1. triclinic Mg16Nb31SbO96 (space group P1): HSE06 calculated band gap 4.69 eV
2. monoclinic ZnIn2GeN4 (space group Pc): HSE06 calculated band gap 1.63 eV
3. CsDyW2O8 (space group C2/c): HSE06 (remark: 4f levels left out) calculated band gap 4.91 eV
4. 4H-SiC (space group P63mc): GW (G₀W₀@r2SCAN) calculated band gap 3.47 eV; vs measured: band gap 3.26 eV (4H, indirect)
5. monoclinic MgPTe3 (space group C2/m): HSE06 calculated band gap 1.48 eV
6. monoclinic Pr15ScI16O80 (space group C2): HSE06 (remark: 4f levels left out) calculated band gap 3.14 eV
7. V2WMo (space group F-43m): r²SCAN calculated band gap 0.00 eV
8. monoclinic NbSb2 (space group C2/m): HSE06 calculated band gap 0.00 eV
9. tetragonal Mg14CdZnO16 (space group P4/mmm): r2SCANh calculated band gap 4.55 eV
10. rhombohedral CdAl4As4S (space group R3m): DD-RSH-CAM with spin-orbit coupling calculated band gap 2.34 eV
11. monoclinic K2ZnI4 (space group P21/m): HSE06 calculated band gap 4.20 eV
12. zinc-blende BeSe (space group F-43m): DD-RSH-CAM with spin-orbit coupling calculated band gap 3.80 eV; vs measured: band gap 4.3 eV (adamantine, 300 K)